{"formula": "hexagonal MnNiGa", "sg": "P63/mmc", "xc": "r²SCAN", "V/N [Å3/atom]": 13.0}
{"formula": "PtCo2", "sg": "Cm", "xc": "r²SCAN", "Co spin moment magnitude (with SOC) [μ_B]": 2.07, "Pt spin moment magnitude (with SOC) [μ_B]": 0.38, "total spin moment M_spin with spin–orbit coupling (SOC) [μB per formula unit]": 4.23}
{"formula": "Y2NaKCl8", "sg": "P2/m", "xc": "r2SCAN+rVV10", "shortest Y–Cl distance [Å]": 2.58, "shortest Na–Cl distance [Å]": 2.74, "shortest K–Cl distance [Å]": 2.97}
{"formula": "PuLi2O4", "sg": "Pnma", "xc": "r²SCAN", "V/N [Å3/atom]": 11.3}
{"formula": "Tl2MgCdBr6", "sg": "R-3", "xc": "r2SCAN+rVV10", "Bader partial charge averaged over Tl sites [e]": 0.73, "Bader partial charge averaged over Mg sites [e]": 1.72, "Bader partial charge averaged over Cd sites [e]": 1.12, "Bader partial charge averaged over Br sites [e]": -0.72}
{"formula": "Ca2Ag", "sg": "Pnma", "xc": "r²SCAN", "Bader partial charge averaged over Ca sites [e]": 0.88, "Bader partial charge averaged over Ag sites [e]": -1.77}
{"formula": "ZnZr2", "sg": "I4/mcm", "xc": "r²SCAN", "G-modulus [GPa]": 31.0, "Young's modulus (Y) [GPa]": 84.7, "Poisson's ratio": 0.37, "mass per unit volume [g/cm3]": 6.87, "bulk modulus [GPa]": 105, "elastic anisotropy (universal index)": 2.6}
{"formula": "Cr5NiO9", "sg": "P-3", "xc": "r2SCAN+U", "number of 3d electrons per nickel atom in filled states": 8.2, "occupied Ni 3d band center relative to the valence band maximum [eV]": -3.20, "number of 3d electrons per chromium atom in filled states": 4.1, "occupied Cr 3d band center relative to the valence band maximum [eV]": -2.57, "number of 2p electrons per oxygen atom in filled states": 5.0, "occupied O 2p band center relative to the valence band maximum [eV]": -3.84}
{"formula": "PtRuYGe2", "sg": "I-4m2", "xc": "r²SCAN", "shortest Pt–Ge distance [Å]": 2.46, "shortest Ru–Ge distance [Å]": 2.46, "shortest Y–Ge distance [Å]": 3.18}
{"formula": "CsCdMoF6", "sg": "Imma", "xc": "r2SCAN+U", "V/N [Å3/atom]": 18.9}
{"formula": "CrBi2O6", "sg": "Aea2", "xc": "r²SCAN", "number of 6s electrons per bismuth atom in filled states": 1.8, "occupied Bi 6s band center relative to the valence band maximum [eV]": -8.13, "number of 6p electrons per bismuth atom in filled states": 1.2, "occupied Bi 6p band center relative to the valence band maximum [eV]": -3.67, "number of 3d electrons per chromium atom in filled states": 3.9, "occupied Cr 3d band center relative to the valence band maximum [eV]": -4.32}
{"formula": "ThS2Cl2", "sg": "C2/m", "xc": "HSE", "calculated direct gap Eg^dir [eV]": 3.02, "calculated electronic band gap Eg with SOC included [eV]": 2.98, "calculated SOC-corrected minimum direct gap [eV]": 3.02}
{"formula": "Ag3GeBr2F6", "sg": "C2/m", "xc": "r²SCAN", "Bader volume averaged over Ag sites [Å³]": 18.7, "Bader volume averaged over Ge sites [Å³]": 5.5, "Bader volume averaged over Br sites [Å³]": 28.0, "Bader volume averaged over F sites [Å³]": 14.0}
{"formula": "Al6Ge5", "sg": "R-3c", "xc": "r²SCAN", "Bader partial charge averaged over Al sites [e]": 1.68, "Bader partial charge averaged over Ge sites [e]": -2.01}
{"formula": "AgTeF6", "sg": "P-31c", "xc": "r²SCAN", "real relative permittivity (n² − k²) at 633 nm": -0.85, "absorptive part ε2 of the complex permittivity for 633 nm light": 2.6}
{"formula": "IrCo3", "sg": "Imm2", "xc": "HSE", "calculated band gap [eV]": 0.00}